{"formula": "carborundum", "sg": "#216", "case": "Si-site N at a perfect (undissociated) screw dislocation, Burgers vector 1/2⟨110⟩, line along ⟨110⟩, core structure: glide set, reconstructed with a double period, one defect per 12.3 Å of line", "xc": "DFT (r2SCAN)", "remark": "this method missed its lab check in Si; the core shifts or is rebuilt, so it depends on the defects' spacing", "binding energy to the dislocation (positive = attractive) at a Fermi level 0.28 eV above the VBM [eV]": 3.09, "binding energy to the dislocation (positive = attractive) at a Fermi level 1.72 eV above the VBM [eV]": 3.32}